r²SCAN predicts that OsSb2 [Pnnm, no. 58] has a computed direct band gap of 0.95 eV.

HSE06+D3 predicts that LiZrCl4 [P2/m] has a computed direct band gap of 1.55 eV, a D_calc of 3.12 g cm⁻³ and an energy relative to competing phases of 25 meV/atom.